Sc(MeCp)3 adsorbed on Al/Sc-terminated Al3Sc(111) precovered with 2.5 CH3CH(CH2)CH3 per nm², 2.03 nm² cell
functional: rev-vdW-DF2
smallest bond length between C of the adsorbate and Sc of the surface: 2.50 Å
longest scandium-carbon bond length in the adsorbate: 2.54 Å
longest C–C bond in the adsorbed species: 1.50 Å